{"compound": "Rb2HgO2(001) contacted by TiN(100)", "method": "r2SCAN+rVV10 with HSE06 band edges", "remark": "this method failed a lab check: a barrier's change between two metals on one substrate", "electron barrier [eV]": 2.71, "hole barrier [eV]": 0.682}
{"compound": "MgSe(100) grown on CaMoO4(001)", "method": "r2SCAN+rVV10 with HSE06 band edges", "valence offset (film less substrate) [eV]": 3.44, "conduction offset (film less substrate) [eV]": 1.16}
{"compound": "R-3m KLaO2(10-14) on I-42d CuInS2(110)", "method": "r2SCAN+rVV10 with HSE06 band edges", "valence offset (film less substrate) [eV]": -0.720, "conduction offset (film less substrate) [eV]": 3.22}
{"compound": "Ta2N(0001)/PrMg2(111) junction", "method": "r2SCAN+rVV10", "work of separation [J/m²]": 2.80, "shortest distance across [Å]": 2.12, "contact potential [eV]": 0.957}
{"compound": "Nb2Se3(10-1)/Ir(111) junction", "method": "r2SCAN+rVV10", "work of separation [J/m²]": 1.67, "shortest distance across [Å]": 2.44, "contact potential [eV]": -0.788}
{"compound": "Mg(10-11)/Ni2Si(001) junction", "method": "r2SCAN+rVV10", "work of separation [J/m²]": 3.18, "shortest distance across [Å]": 2.52, "contact potential [eV]": -0.822}
{"compound": "PtP2(100) grown on Te(10-10)", "method": "r2SCAN+rVV10 with HSE06 band edges", "valence offset (film less substrate) [eV]": -0.596, "conduction offset (film less substrate) [eV]": 0.749}
{"compound": "Rh(111) coating on LaOBr(001)", "method": "r2SCAN+rVV10", "remark": "this method failed a lab check: a work of adhesion's change between two substrates", "work of separation [J/m²]": 0.590, "work of adhesion (at most twice the metal's surface energy) [J/m²]": 0.585, "contact angle [degrees]": 141}
{"compound": "FeF2(110)/MgO(100) junction", "method": "r2SCAN+rVV10", "work of separation [J/m²]": 1.13, "shortest distance across [Å]": 1.95, "interface dipole [eV]": 2.02}
{"compound": "BAs(110) grown on PdS(110)", "method": "r2SCAN+rVV10 with HSE06 band edges", "valence offset (film less substrate) [eV]": 0.737, "conduction offset (film less substrate) [eV]": 1.61}
{"compound": "Re(0001) coating on Sr-terminated SrSnO3(010)", "method": "r2SCAN+rVV10 with HSE06 band edges", "electron barrier [eV]": 0.0365}
{"compound": "I41/amd Mo2N(100) on P6/mmm YSi2(10-10)", "method": "r2SCAN+rVV10", "work of separation [J/m²]": 3.39, "shortest distance across [Å]": 1.95, "contact potential [eV]": -0.511}
{"compound": "VB(010)/ZrN(100) junction", "method": "r2SCAN+rVV10", "work of separation [J/m²]": 2.77, "shortest distance across [Å]": 2.06, "contact potential [eV]": 2.15}
{"compound": "MoSe2(0001)/CsO(010) junction", "method": "r2SCAN+rVV10", "work of separation [J/m²]": 0.386, "shortest distance across [Å]": 3.21, "interface dipole [eV]": 1.81}
{"compound": "VNi3(101)/cubic LaAlO3(110) junction", "method": "r2SCAN+rVV10", "remark": "this method failed a lab check: work of separation", "work of separation [J/m²]": 2.39}
{"compound": "P63/mmc Co(10-10) on Cmcm BaCu4S3(010)", "method": "r2SCAN+rVV10 with HSE06 band edges", "remark": "this method failed a lab check: a barrier's change between two metals on one substrate", "electron barrier [eV]": -0.0460, "hole barrier [eV]": 0.912}